DFT results

orthorhombic intermetallic Ba3Ir (space group Cmcm) by DFT (r2SCAN) -> spin polarization P of the electric current (P < 0 for minority spin) 0.00 %, lowest Drude plasma frequency in any crystal direction 1.89 eV, ħω_p (largest principal component) 3.47 eV, ρ × λ 27.2 10⁻¹⁶ Ω m², minimum ρλ over the transport axes 16.4 10⁻¹⁶ Ω m², ρλ along the worst axis 48.0 10⁻¹⁶ Ω m²
cubic LiSb2Se4 (space group Fd-3m) by r2SCAN+rVV10 -> spin polarization P of the electric current (P < 0 for minority spin) 0.00 %, r.m.s. velocity on the Fermi surface 2.77 10⁵ m/s, lowest Drude plasma frequency in any crystal direction 2.41 eV, ρ × λ 25.3 10⁻¹⁶ Ω m², minimum ρλ over the transport axes 25.3 10⁻¹⁶ Ω m², ρλ along the worst axis 25.3 10⁻¹⁶ Ω m²
monoclinic Te3Se (space group C2/m) by r2SCAN+rVV10 -> spin polarization P of the electric current (P < 0 for minority spin) 0.00 %, r.m.s. velocity on the Fermi surface 13.30 10⁵ m/s, lowest Drude plasma frequency in any crystal direction 6.11 eV, ρ × λ 8.4 10⁻¹⁶ Ω m², minimum ρλ over the transport axes 6.9 10⁻¹⁶ Ω m², ρλ along the worst axis 14.6 10⁻¹⁶ Ω m²
tetragonal neodymium nickel antimonide (NdNiSb2) (space group P4/nmm) by DFT (r2SCAN) -> spin polarization P of the electric current (P < 0 for minority spin) 0.00 %, lowest Drude plasma frequency in any crystal direction 2.20 eV, ħω_p (largest principal component) 4.28 eV, ρ × λ 18.6 10⁻¹⁶ Ω m², minimum ρλ over the transport axes 14.5 10⁻¹⁶ Ω m², ρλ along the worst axis 42.7 10⁻¹⁶ Ω m²